r2SCAN ΔSCF on r2SCAN+rVV10 geometries gives a surface Zr atom (bonded to 6 O, and to Co of the adsorbate; 1.1 Å below the adsorbate-free surface's top heavy atom) beside intact adsorbed CoCp(CO)2 on bare m-ZrO$_2$($\bar{1}$11) surface (at a coverage of 0.75/nm²) (remark: its lab check passed, but had no case like this; less sure for a transition metal in a compound) an initial-state contribution to the Zr 3d5/2 core-level shift relative to the substrate peak of 0.08 eV.